According to DFT (r2SCAN), a Ga atom (bonded to 4 O; 3.92 Å from the defect) at an O vacancy holding one H (charge +1; as H on metal; the missing O was bonded to 2 In and 2 Zn; nearest metals In at 2.0 Å, Zn at 2.2 Å, In at 2.2 Å, Zn at 2.3 Å and Ga at 3.4 Å) in amorphous InGaZnO4 of low density (5.24 g/cm³) (remark: not checked against measurements; a learned potential made the glass; without the cell's charged background, about 0.2 eV higher per unit of positive charge; with the core hole its sign may differ) has a Ga 1s binding energy shift in the initial-state approximation, relative to the Ga mean in the pristine film of -0.01 eV and an initial-state Ga 1s core-level binding energy shift relative to the same atom in the defect-free structure of -0.07 eV.